First-principles data

1. monoclinic Hf3ScC4 (P2/m), (1 0 2) slab: r²SCAN surface energy 1.7 J/m2
2. triclinic Zr9Cs4N12 (P-1): r²SCAN+rVV10 calculated band gap Eg 0.0 eV
3. RuIr3 (P63/mmc): r²SCAN volumetric mass density 20.03 g/cm3, energy relative to competing phases 43 meV atom⁻¹, crystal binding energy relative to isolated atoms 6.92 eV atom⁻¹, density of states at the Fermi energy 1.04 per eV per atom
4. monoclinic GaTeI (P2_1/c): r²SCAN+D4 average volume per atom 36 Å3/atom
5. tetragonal AlInMgTe4 (I-4): r²SCAN+rVV10 bulk modulus B0 30 GPa
6. Na2TiO3 (Cmc21): GGA-PBEsol average volume per atom 15 Å3/atom
7. monoclinic Ga3NaO5 (C2/m): r²SCAN hole self-trapping energy 0.87 eV, hole polaron level depth (ε_pol − E_VBM) 2.10 eV
8. tetragonal CaSrBaH4F2 (I4mm): r²SCAN+U ΔSCF, scaled to measurement estimated E_abs (Ce³⁺, lowest 4f→5d) 1.80 eV
9. orthorhombic Mo2VN5 (Cmcm): r²SCAN+rVV10 average volume per atom 11 Å3/atom
10. rhombohedral Zr2KO2N (R-3m): r²SCAN formation enthalpy -2.4 eV atom⁻¹
11. triclinic Nb4XeF22 (P1): r²SCAN+rVV10 volumetric mass density 3.71 g/cm3, energy relative to competing phases 15 meV atom⁻¹, crystal binding energy relative to isolated atoms 4.77 eV atom⁻¹
12. Ni11Mn2O13 (P-1): r²SCAN+U bulk modulus B0 203 GPa
13. tetragonal Nd3Ge2Si4N11 (P4bm): r²SCAN (remark: 4f levels left out) calculated band gap Eg 3.2 eV
14. triclinic GaIn6GdSe20 (P1): HSE06 calculated band gap Eg 2.0 eV
15. Sn2GeS3 (Pnma): r²SCAN+rVV10 average volume per atom 23 Å3/atom
16. RbNbTe2 (P63/mmc): r²SCAN+rVV10 volumetric mass density 6.18 g/cm3, energy relative to competing phases 72 meV atom⁻¹, crystal binding energy relative to isolated atoms 3.93 eV atom⁻¹
17. Y4Bi2O11 (C2): HSE06 calculated band gap Eg 2.3 eV
18. tetragonal LaO (P4/nmm): r²SCAN formation enthalpy -3.0 eV atom⁻¹
19. orthorhombic In2TlF7 (Immm): r²SCAN+rVV10 magnetic moment per atom 0.0 μB per atom
20. rhombohedral In15CdO24 (R-3): r²SCAN average volume per atom 13 Å3/atom
21. monoclinic Nb2GaO5 (P2_1/m): r²SCAN bulk modulus B0 53 GPa
22. monoclinic Ba4CeMn3P8O32 (C2/m), (0 0 1) slab: r²SCAN (remark: may be polar) surface energy 0.7 J/m2
23. rhombohedral PtSr4O6 (R-3c): GGA-PBEsol volumetric mass density 6.66 g/cm3, energy relative to competing phases -82 meV atom⁻¹
24. orthorhombic ZnSO4 (Pna2_1): HSE06 HSE06 conduction-band complexity factor 1, minimum eigenvalue of the electron effective mass tensor at the HSE06 level 0.46 mₑ, HSE06 conduction-band effective mass in the heavy-mass direction 0.51 mₑ, minimum vertical separation between the two lowest conduction bands near the CBM (HSE06) 1.9 eV, assured electron complexity factor (HSE06) 1, assured DOS mass md* for electrons from HSE06 0.48 mₑ
25. tetragonal Ga6CoK (P4/mmm), (1 0 1) slab: r²SCAN+rVV10 work function Φ 3.8 eV
26. KBaSb (F-43m): r²SCAN+rVV10 volumetric mass density 3.60 g/cm3, energy relative to competing phases 66 meV atom⁻¹, crystal binding energy relative to isolated atoms 2.94 eV atom⁻¹
27. tetragonal InNi2Sc2 (I4_1/amd): r²SCAN formation enthalpy -0.5 eV atom⁻¹
28. orthorhombic Pd2Na2Sb (Cmce), (0 1 0) slab, slab: large: learned potential, on a structure that it relaxed and DFT didn't E_ads(H) from an ML potential on its own relaxed geometry without DFT relaxation -0.10 eV, E_ads of CO (MLIP energy and geometry, no DFT relaxation) -0.63 eV, H adsorption energy minus CO adsorption energy from a machine-learned potential (geometry optimised with that potential, not DFT) 0.53 eV
29. trigonal Hg6NbCsP13 (P-3): HSE06 calculated min. direct gap 0.63 eV
30. orthorhombic SrSnO3 (Pnma), ion: Cu, by: interstitial, directions: 1: r²SCAN (on a learned potential's structures, which DFT didn't relax again where its forces were small, with any size correction from that potential's own relaxations) lowest energy barrier for long-range migration of interstitial Cu 0.94 eV
31. RbCu2Ga3O6 (R-3m): r²SCAN average volume per atom 12 Å3/atom
32. rhombohedral In3Mg20Ba6 (R-3m): r²SCAN calculated band gap Eg 0.0 eV